Calculated properties

| compound | case | functional | remark | result |
|---|---|---|---|---|
| amorphous SiO₂ with a methylated surface, used as a model of SiOCH, having 2.8 Si-CH₃ and 1.4 OH per square nanometer | reaction O-H* + Ru(EtCp)2 → O-Ru(EtCp)* + EtCpH (Ru(EtCp)2 = bis(ethylcyclopentadienyl)ruthenium) at a full inhibitor layer of (tert-butyl)(dimethylamino)dimethylsilane (bound by SiMe2(tBu)(NMe2) + H* → SiC6H15* + C2H7N; 0.7 per nm²), 1.45 nm² of surface per supercell | r2SCAN+rVV10 | one patch of a glass that a learned potential made; the slab may have a lower form | dTS(H–C), reacting atoms 1.35 Å; dTS(Ru–O), reacting atoms 2.15 Å; dTS(O–H), reacting atoms 1.26 Å; TS Ru–C distance (reacting, shortest of 5) 2.25 Å; longest of the 5 reacting Ru–C distances at the transition state 3.07 Å |
| amorphous HfO₂ with 6.7 OH/nm² | reaction O-H* + HfCp2Me2 → O-Hf(C5H5)Me2* + CpH (HfCp2Me2 = bis(cyclopentadienyl)dimethylhafnium) at a full inhibitor layer of butanethiol (bound by BuSH + OH* → C4H9S* + H2O; 3.3 per nm²), less one molecule per cell,, 1.19 nm² of surface per supercell | r2SCAN+rVV10 | one patch of a glass that a learned potential made | dTS(H–C), reacting atoms 1.37 Å; dTS(Hf–O), reacting atoms 2.06 Å; dTS(O–H), reacting atoms 1.28 Å; TS Hf–C distance (reacting, shortest of 5) 2.77 Å; longest of the 5 reacting Hf–C distances at the transition state 3.86 Å |